Computed values

orthorhombic NbCl₂BrI [Immm, #71] by GW (G0W0@r²SCAN) → calculated largest eigenvalue gap in the neighborhood of the Fermi level 2.181 eV, calculated E_LUMO − E_HOMO 2.181 eV